Calculated properties

compound & symmetry & method & mean atomic volume [A^3/atom] \\
\hline
cubic LuB$_6$ & Pm-3m & PBEsol & 9.5 \\